Computed values

compound, symmetry, system, method, surface energy [J/m²], experimental value
BaCu5AgP2, P4/mmm, "(001) surface, ending in half a plane of Ba over P", r2SCAN, 0.6, -
(112)-oriented Co2YAsN surface, Cmcm, "top layer CoAs, then YCo", r2SCAN, 1.1, -
(110)-oriented NaCaMn2H2P3O12 surface, C2/c, "top layer O, then NaMnO", r2SCAN+U, 0.6, -
hexagonal K2SiF6, P63mc, "(11-20) surface, ending in 2 F over K2SiF2", r2SCAN, 0.3, -
(10-10)-oriented Cd2Ho surface, P6/mmm, "top layer Cd, then Ho", r2SCAN, 1.3, -
cubic perovskite CsHgF3, Pm-3m, "(110) surface, ending in half a plane of F over CsHgF", r2SCAN, 0.3, -
copper germanate (CuGeO3), P2_1/c, "(100) surface, top layer half a plane of O, then half a plane of Ge, half a plane of O and O", r2SCAN, 0.6, -
(010)-oriented orthorhombic silicon diarsenide surface, -, "top layer As, then 2 As", r2SCAN+rVV10, 0.2, -
(001)-oriented AuY3 surface, Pnma, "top layer Au, then Y", r2SCAN, 1.2, -
HfNiGe, Pnma, "(101) surface, ending in Ge over Hf", r2SCAN, 2.0, -
NdNi2As2, I4/mmm, "(101) surface, ending in As over Ni", r2SCAN, 1.1, -
(111)-oriented α-calcium fluoride surface, -, "top layer F, then Ca", r2SCAN, 0.5, "surface energy = 0.45 J/m² (fluorite, single crystal, (111) face, cleavage)"
(101)-oriented CuCs2F6 surface, I4/mmm, "top layer Cs, then 3 F", r2SCAN, 0.1, -
lanthanum ditelluride (LaTe2), P4/nmm, "(100) surface, top layer LaTe2, then LaTe2", r2SCAN+rVV10, 0.8, -
(001)-oriented BiSrLi surface, Pnma, "top layer Li, then Bi", r2SCAN+rVV10, 0.7, -
(101)-oriented AlNi2Dy2 surface, Immm, "top layer half a plane of Al, then Dy", r2SCAN, 1.6, -
(100)-oriented α-niobium dioxide surface, -, "top layer O, then O and Nb", r2SCAN, 1.1, -
(11-20)-oriented Cd4HgSe5 surface, R3m, "top layer Cd4HgSe5, then Cd4HgSe5", r2SCAN+rVV10, 0.4, -
(10-11)-oriented BiTi surface, P6_3/mmc, "top layer half a plane of Ti, then Bi", r2SCAN, 0.6, -
silver hexacyanocobaltate (Ag3Co(CN)6), P-31m, "(0001) surface, top layer half a plane of Ag, then 3 N", r2SCAN, 0.4, -
(001)-oriented W3Sr5O14 surface, Cc, "top layer Sr, then Sr and O", r2SCAN, 1.2, -
(100)-oriented CoZr2H5 surface, P4/ncc, "top layer H, then Zr", r2SCAN, 2.0, -
(11-2)-oriented Pd13Ge2 surface, P-1, "top layer Pd13Ge2, then Pd13Ge2", r2SCAN, 1.4, -
(001)-oriented Ru2CoBa3O9 surface, Cmcm, "top layer half a plane of Co, then BaO3", r2SCAN+U, 1.0, -